## Ca$_2$P (R-3m), (11-20) surface plane, film thickness 14.6 Å
GGA-PBE results
E$_{vac}$ − E$_F$: 2.9 eV

## monoclinic Cr$_3$Te$_4$
GGA-PBE results
shortest nearest-neighbor distance: 2.715 Å

## Zn$_4$SnSiO$_8$ (F-43m), H$_{O}$ (1-fold site), substituted fraction x = 1/32
MACE-MPA-0 (machine-learned potential) results
ΔE$_{sub}$: 3.7 eV

## zinc-blende HgSe (F-43m), (110) surface plane, film thickness 6.5 Å
r2SCAN meta-GGA results
ionization potential: 5.5 eV
expt.: HgSe (F-43m): ionisation energy 5.8 eV (photoelectric threshold)

## ordered AlP$_{0.75}$As$_{0.25}$ (Amm2), neutral Al$_{As}$, -1% biaxial (001) strain, 32-atom supercell, elemental reference states
GGA-PBE results
formation enthalpy: 3.7 eV

## WTe2, Sc substituting for W in a sheet, 1 in 12
r2SCAN+rVV10 results
remark: doubtful
electron affinity (EA): 4.6 eV

## IrNiGaBi (Pmn2$_1$), (100) surface plane, film thickness 7.8 Å
WC results
E$_{vac}$ − E$_F$: 4.3 eV

## ZrMoS$_4$ (P-6m2), neutral Mo$_{Zr}$, pure-element reservoirs, 24-atom supercell
PET-MAD-S 1.6 (machine-learned potential) results
remark: doubtful: it includes the strain energy of another functional's geometry
formation enthalpy: 1.7 eV

## ordered Sc$_{0.6}$Al$_{0.4}$N (C2/m), (100) surface plane, film thickness 17.6 Å
GGA-PBEsol results
ionization potential: 4.1 eV

## HfW$_2$NbO$_8$ (P2/m), neutral v$_{O}$ (next to 2 Nb and 1 W), pure-element reservoirs, 24-atom supercell
r2SCAN meta-GGA results
formation enthalpy: 5.6 eV

## Ti$_2$Ni$_2$In (P4$_2$/mnm), (100) surface plane, film thickness 3.4 Å
GGA-PBEsol results
calculated bandgap: 0.0 eV

## In$_2$AlAs$_2$Sb (Imm2), Sn$_{In}$ (next to 4 As), substituted fraction x = 1/10
GGA-PBEsol results
lattice constant a: 4.294 Å
cell parameter along the b axis: 4.344 Å
average bond length at the dopant site (4 nearest neighbors): 2.663 Å
per-atom volume change ΔV/V$_0$: 1.072 %